{"formula": "Ta4IrZn3", "sg": "Pmmm, #47", "case": "in the unit cell of Hf4IrZn3", "xc": "r2SCAN", "average DOS within approximately ±0.2 eV of the Fermi level [states/eV per atom]": 0.954}
{"formula": "LiTiIrSn", "sg": "F-43m, #216", "xc": "HSE06", "computed VBM–CBM gap [eV]": 1.78}
{"formula": "CO2", "sg": "P2_1/c, #14", "xc": "HSE06", "computed minimum direct band gap [eV]": 9.480, "directionally averaged hole effective mass (harmonic mean) [mₑ]": 3.395}
{"formula": "Ti2NbMn3", "sg": "P4/mmm, #123", "xc": "PBEsol", "formation energy per atom [eV/atom]": -0.26}
{"formula": "CsNa2TaSe4", "sg": "I-42m, #121", "xc": "r2SCAN", "softest optical mode frequency at q = 0 (negative if unstable) [cm⁻¹]": 38.59}
{"formula": "YFeB", "sg": "P4/nmm, #129", "case": "+3% biaxial strain in (001), no Poisson relaxation", "xc": "r2SCAN+rVV10", "remark": "doubtful: it relaxed to a cell whose proportions differ from the given one's by over 8%", "net spin moment [μ_B/atom]": 0.52}
{"formula": "CeGa", "sg": "Pm-3m, #221", "xc": "PBEsol", "average volume per atom [Å^3/atom]": 22.9}
{"formula": "Mn2NiIn3", "sg": "P4/mmm, #123", "xc": "LAK", "net spin moment [μ_B/atom]": 1.14}
{"formula": "ReTiSe4", "sg": "Cmmm, #65", "xc": "OFR2", "computed VBM–CBM gap [eV]": 0.00}
{"formula": "epsilon-In2S3", "case": "+1.5% uniaxial strain parallel to [0001]", "xc": "GLLB-SC", "directionally averaged hole effective mass (harmonic mean) [mₑ]": 0.746}
{"formula": "BaNbP2", "sg": "R-3m, #166", "xc": "HSE06", "remark": "doubtful: it includes the strain energy of another functional's geometry", "formation energy per atom [eV/atom]": -0.88}
{"formula": "LuZnSn", "sg": "P6_3/mmc, #194", "xc": "PBEsol+U", "computed VBM–CBM gap [eV]": 0.00}
{"formula": "hcp Ni", "sg": "P6_3/mmc, #194", "case": "+3% strain along the [0001] axis, no transverse cell relaxation", "xc": "r2SCAN-L", "computed VBM–CBM gap [eV]": 0.00, "experimental value": "unstrained Ni (phase not stated): band gap = 0 eV (a metal, no gap)"}
{"formula": "FePt4Pd4", "sg": "I4/mmm, #139", "xc": "PET-OMat-S (machine-learned potential)", "formation energy per atom [eV/atom]": -0.12}
{"formula": "TeAsBr", "sg": "P3m1, #156", "case": "in the unit cell of TeAsI", "xc": "HSE06+D3", "computed VBM–CBM gap [eV]": 1.51}
{"formula": "Re3Ge", "sg": "I4/mmm", "case": "on the lattice of Mn3Ge", "xc": "HSE06", "computed VBM–CBM gap [eV]": 0.00}